Simulation summary

Crystal & Case & Theory & Average germanium–phenolic O bond length [angstrom] & Mean coordination bond length ⟨Ge–O(carboxyl)⟩ [angstrom] & d$_{avg}$(Ge–OH) [angstrom] & Number of solute–outer water hydrogen bonds with the solute as donor & Number of hydrogen bonds accepted from outer-sphere water molecules \\
\hline
aqueous species Ge(C$_7$H$_4$O$_3$)(OH)$_3$⁻ & trigonal bipyramidal, singlet, ligand bound by 1 carboxyl O and 1 phenolic O; ligand, in any protonation state: salicylate & B3LYP-D4/C-PCM with 12 explicit outer waters & 1.837 & 1.958 & 1.817 & 3 & 7 \\